Pb₂SnS₃ (100) (space group Pmmn), 12.4 Å slab
functional: hybrid DFT (HSE06)
electron affinity: 3.35 eV

BaOsF₆ (11-20) (space group R-3), 7.5 Å slab
functional: DFT (PBEsol)
electron affinity: 5.12 eV